Calculated properties

Q: What does optB88-vdW//rev-vdW-DF2 give for *Al(CH$_{3}$)$_{2}$Cl + *RhF$_{6}$ → *Al(CH$_{3}$)$_{2}$ClF + *RhF$_{5}$ on the mixed Al/Rh-terminated RhAl(110) surface (remark: the same calculation in rev-vdW-DF2 missed its lab check; no saddle, as the path falls straight to the products; further bonds break past the saddle; the top lies below the separated reactants or products)?
A: The energy of the proposed path's top above the separately adsorbed reactants is -1.44 eV.

Task: estimate the rev-vdW-DF2 result for the reaction Ru(EtCp)(dmpd)* + O* → Ru(cyclo[C(CHCH3)CHCHCHCH])(dmpd)* + OH* on Ru(0001) precovered with 5.0 O per nm² (1.59 nm² cell, dmpd: 2,4-dimethylpentadienyl) (remark: this method missed its lab check on clean surfaces' barriers; no saddle, and the path may rise further).
Answer: energy of the proposed path's top above the separately adsorbed reactants 1.36 eV